How well do first-principles methods describe chrysoberyl-type BeCr2O4?

### Density
| source | value | notes |
|---|---|---|
| expt. | 4420 kg/m³, or 4.42 g/cm³ | - |
| r2SCAN+U | 4.63 g/cm³ | calculated |
| r2SCAN+rVV10 | 4.69 g/cm³ | calculated |
| r2SCAN meta-GGA | 4.65 g/cm³ | calculated |
| HSE06 hybrid DFT | 4.68 g/cm³ | calculated |